1. HfTi3N4 in Pm-3m: HSE theoretical band gap 0.00 eV
2. Si2CGe in P3m1, +1.6% uniaxial strain along [11-20]: GFN1-xTB (tight binding) atomic volume 16.7 A^3/atom
3. VPtTe4 in P2/m: PBE+D3(BJ) shortest Te nearest-neighbour distance 2.679 angstrom, first-shell Te bond distance (max.) 2.744 angstrom
4. SnGe3 in P-4m2: GFN1-xTB (tight binding) lowest q = 0 optical phonon frequency ν_opt (minus sign if imaginary) 48.65 cm^-1
5. hafnium tungsten molybdenum nitride HfW3Mo2N6 in C2/m: SevenNet-0 (machine-learned potential) atomic volume 10.4 A^3/atom
6. Al2 As2 Ga1 P1 in P3m1, -1% strain applied along the [0001] axis: GGA-PBEsol theoretical band gap 1.18 eV
7. cobalt silicide CoSi in Pmmn: GGA-PBE theoretical band gap 0.00 eV
8. intermetallic NbHg in Pmma: r²SCAN density of electronic states g(E) within roughly 0.2 eV on either side of the Fermi level 0.772 states/eV per atom, average electron speed at the Fermi level 3.436 10⁵ m/s
9. InAlN2 in P3m1: GGA-PBEsol (remark: without LO-TO splitting) highest-frequency Γ mode without LO–TO splitting 707 cm^-1
10. intermetallic RuNiBi2 in P-3m1: vdW-DF-C09 elastic stiffness constant C13 92.39 GPa, elastic stiffness constant C33 182.6 GPa, elastic stiffness constant C44 66.22 GPa, ν (Hill average) 0.333, aggregate compressional wave velocity VP 3.796 km s⁻¹, polycrystalline shear wave velocity 1.898 km s⁻¹
11. RbBe2BO3F2 in R32, -2.4% biaxial strain in the (0001) plane: GGA-PBEsol directionally averaged hole effective mass (harmonic mean) 1.821 m_e, energy relative to the unstrained structure 12.16 meV atom⁻¹, mean in-plane normal stress in the tension-positive convention -6.375 GPa
12. hafnium telluride HfTe2 in P-3m1, (0001) plane strained biaxially by -2%: LDA density of electronic states g(E) within roughly 0.2 eV on either side of the Fermi level 0.329 states/eV per atom, average electron speed at the Fermi level 5.731 10⁵ m/s